Calculated properties

## 2H-AlN, Mg_Al-Ge_Al complex, charge -1, spin 1/2, about C1 symmetry, nucleus: Al with 4 N at 1.84 to 1.90 Å, 3.22 Å from the atom with the most spin
HSE06 results
remark: this charge is never the stable one; the isotropic part lacks core polarization
²⁷Al isotropic hyperfine coupling constant: 22.2 MHz
b(²⁷Al) = (A_∥ − A_iso)/2: 2.13 MHz

## corundum (Al₂O₃), Y_Al-Mg_Al complex, charge +1, spin 1, about C1 symmetry, nucleus: Al with 6 O at 1.80 to 2.13 Å, 2.13 Å from the atom with the most spin
DD-PBE0 on HSE06 geometries results
remark: the isotropic part lacks core polarization
²⁷Al isotropic hyperfine coupling constant: -12.9 MHz
b(²⁷Al) = (A_∥ − A_iso)/2: -0.26 MHz